{"compound": "CoCrP", "space_group": "Pnma, orthorhombic", "method": "DFT (r2SCAN)", "magnitude of the spin polarization at the Fermi level [%]": 0.0}
{"compound": "Cu2F6K", "space_group": "Ima2, orthorhombic", "method": "r2SCAN+rVV10", "magnitude of the spin polarization at the Fermi level [%]": 0.0, "E(lowest non-FM order) − E(FM) [meV per magnetic atom]": -49}
{"compound": "Fe2Si", "space_group": "P-3m1", "method": "DFT (r2SCAN)", "magnitude of the spin polarization at the Fermi level [%]": 80}
{"compound": "As2Ba2Ni", "space_group": "Ibam, orthorhombic", "method": "DFT (r2SCAN)", "magnitude of the spin polarization at the Fermi level [%]": 0.0}
{"compound": "EuMn2Si2", "space_group": "I4/mmm, tetragonal", "method": "DFT (r2SCAN)", "magnitude of the spin polarization at the Fermi level [%]": 27}
{"compound": "Br5Mn4N", "space_group": "P-3m1, trigonal", "method": "r2SCAN+U+rVV10", "remark": "the magnetic order is undecided", "magnitude of the spin polarization at the Fermi level [%]": 100, "E(lowest non-FM order) − E(FM) [meV per magnetic atom]": -140}
{"compound": "NiSbYb", "space_group": "F-43m, cubic", "method": "DFT (r2SCAN)", "magnitude of the spin polarization at the Fermi level [%]": 0.0}
{"compound": "ThMn2B6", "space_group": "Immm", "method": "DFT (r2SCAN)", "magnitude of the spin polarization at the Fermi level [%]": 0.0}